First-principles data

| Formula | Symmetry | System | Method | log10 O self-diffusivity (or upper limit) in MD simulations with a universal machine-learned force field at T = 1200 K and 2% O-site vacancy concentration [cm²/s] | log₁₀ O-ion conductivity (or upper bound) at 1200 K with 2% O vacancies from MD with a universal interatomic potential [S/cm] |
|---|---|---|---|---|---|
| Ca3Mo2O7 | Cmc21 | element: O, temperature: 1200, vacancies: 2 | PET-OMat, by classical dynamics | -6.86 | -1.25 |